First-principles data

We ran r²SCAN+rVV10 on C$_{18}$H$_{10}$Cl$_2$N$_2$O$_2$ [P$\bar{1}$] and found that its formation energy is -0.1 eV per atom. We ran HSE on C$_{14}$H$_{19}$N [P$\bar{1}$] and found that its calculated least direct gap is 4.79 eV and its calculated band gap with spin-orbit coupling is 4.79 eV. When In$_2$Mn$_2$O$_7$ [Fd$\bar{3}$m] is calculated with r²SCAN+U, the net magnetic moment is 0.5 μB per atom. We ran r²SCAN+U+rVV10 on Cr$_2$InK$_3$Cl$_9$ [P$\bar{3}$m1] and found that its mean Bader basin volume (K) is 23.2 Å³, its mean Bader basin volume (In) is 16.4 Å³, its mean Bader basin volume (Cr) is 11.0 Å³ and its mean Bader basin volume (Cl) is 30.7 Å³.